| Formula | Case | Theory | Charge-state +1 formation energy (E_F at the VB maximum) [eV] | Charge-state 0 formation energy (E_F at the VB maximum) [eV] |
|---|---|---|---|---|
| cubic ZnIn2S4 | Al atom occupying a Zn lattice site (AlZn), under the most favorable growth conditions for the defect | r2SCAN with HSE06 band edges | -1.60 | 0.75 |